Simulation summary

## CdGaPS in P3m1
a fit to the RPA's screening (on r2SCAN's bands) results
screening wavenumber: 1.23 Å⁻¹

## baddeleyite-type NbON in No. 14
a fit to the RPA's screening (on r2SCAN's bands) results
screening wavenumber: 1.49 Å⁻¹

## CsNaHfTe3 in No. 63
a fit to the RPA's screening (on r2SCAN's bands) results
screening wavenumber: 1.11 Å⁻¹

## Bi2WO6 in Pca21
a fit to the RPA's screening (on r2SCAN's bands) results
screening wavenumber: 1.35 Å⁻¹

## Sr3Al3Ge2SbO14 in P321
a fit to the RPA's screening (on r2SCAN's bands) results
screening wavenumber: 1.40 Å⁻¹

## Zr3GeO8 in No. 121
a fit to the RPA's screening (on r2SCAN's bands) results
screening wavenumber: 1.49 Å⁻¹

## InGeO3 in No. 162
a fit to the RPA's screening (on r2SCAN's bands) results
screening wavenumber: 1.31 Å⁻¹

## Sb2AsS2 in No. 12
a fit to the RPA's screening (on r2SCAN's bands) results
screening wavenumber: 1.23 Å⁻¹

## Zn4TeS3 in P-43m
a fit to the RPA's screening (on r2SCAN's bands) results
screening wavenumber: 1.25 Å⁻¹

## Ga2Si4O11 in No. 1
a fit to the RPA's screening (on r2SCAN's bands) results
screening wavenumber: 1.37 Å⁻¹

## Cd2Sn2AsP3 in No. 5
a fit to the RPA's screening (on r2SCAN's bands) results
screening wavenumber: 1.18 Å⁻¹

## Sr5Ta4O15 in No. 165
a fit to the RPA's screening (on r2SCAN's bands) results
screening wavenumber: 1.40 Å⁻¹

## NbVO5 in No. 62
a fit to the RPA's screening (on r2SCAN's bands) results
screening wavenumber: 1.18 Å⁻¹

## LaRhF6 in No. 148
a fit to the RPA's screening (on r2SCAN's bands) results
screening wavenumber: 1.38 Å⁻¹

## defect chalcopyrite ZnGa2Se4 in I-4
a fit to the RPA's screening (on r2SCAN's bands) results
screening wavenumber: 1.22 Å⁻¹

## Zn2TeSe in No. 160
a fit to the RPA's screening (on r2SCAN's bands) results
screening wavenumber: 1.20 Å⁻¹